Computed values

## monoclinic KH2I (P21/m, monoclinic)
DFT (LDA) results
mean electron mass: 0.47 m_e